Formula, Case, Theory, Remark, Energy relative to AbCaB CaBcA stacking [meV per unit cell], Interlayer gap Δz between the interfacial atomic planes [Å]
parallel bilayer of Bi2Te3 in AbCaB BcAbC stacking, "anion positions in capital letters, lowest atomic plane first", LDA, not checked against measurements, 196.98, 3.716